DFT results

| Crystal | Case | Functional | Remark | Weakening of adsorption relative to the clean surface (positive if weaker) [eV] |
|---|---|---|---|---|
| NH2 adsorbed on the Mo(110) surface precovered with 1.1 × 10^14 C6H6/cm² | A = 1.75 nm² | RPBE//rev-vdW-DF2 | the same calculation in rev-vdW-DF2 missed its lab check on clean surfaces; the clean surface's cell may differ in width | 0.08 |